Calculated properties

formula  space group  functional  remark  E$_{mix}$ (ref. MnRu$_{5}$ and MnCo$_{5}$, both Amm2) [meV atom⁻¹]
orthorhombic MnCo$_{2}$Ru$_{3}$  Amm2, orthorhombic  r2SCAN  doubtful: it includes the strain energy of another functional's geometry  103.1
orthorhombic MnCo$_{3}$Ru$_{2}$  Amm2, orthorhombic  LDA  doubtful: it includes the strain energy of another functional's geometry  16.59